DFT results

Ga4Co2Zr3 in P-6, #174, Ir dopant on a Co site (Ir_Co) (next to 3 Ga and 6 Zr), 1 in 6; r2SCAN+rVV10; density of states within about 0.4 eV of the Fermi level 0.468 states/eV per atom
AlAuMgCa (001) surface in C2/m, #12, 7.6 Å film; PBEsol; work function 3.29 eV
Cu2AsCl in P3m1, (11-20) surface, 8.3 Å film; PBEsol; surface energy 0.19 J/m²
BiMnCaSrO6 in Cm, #8; HSE06; largest spin moment on one atom 3.208 μB
CsTeSe3 in P21/c, (001) surface, 19.6 Å film; v2-sregTM; ionization energy 3.96 eV
LuCsTe2 in R-3m, #166; PBEsol; lowest optical phonon at the zone centre (negative if imaginary) 51.15 cm⁻¹
Bi2Sb2S3Se3, Sn dopant on a Sb site (Sn_Sb) (6-fold site) in a sheet, 1 in 12; HSE12s; net spin moment of the cell 1 μB; largest spin moment on one atom 0.225 μB
NiV8 (100) surface in I4/mmm, #139, 13.0 Å film; r²SCAN (remark: doubtful: the cells may be in different spin or electronic states, so their differences needn't come from the stated change); work function 3.72 eV